Computed values

crystal  space group  system  functional  remark  average electron effective mass [mₑ]
GeSe  Cmcm  -  rev-vdW-DF2  -  0.24
cubic BiLi3  -  -  PBE+D3(BJ)  -  0.34
BiOBr  Pnma, no. 62  +2.25% biaxial strain in the (001) plane  r2SCAN+D4  -  0.62
ScLaF6  P-3m1, no. 164  -  WC  doubtful  5.60
ordered Ba0.5Sr0.5ZrO3  P4/mmm, no. 123  -  SCAN  -  0.51
ordered Mo0.5W0.5O3  P4mm, no. 99  -  GLLB-SC  doubtful  0.36
BeMgSe2  P63mc, no. 186  -  DFT (PBEsol)  -  0.20
ordered Ga0.75Al0.25As  Pm, no. 6  -1% biaxial strain in the (001) plane  DFT (PBEsol)  -  0.05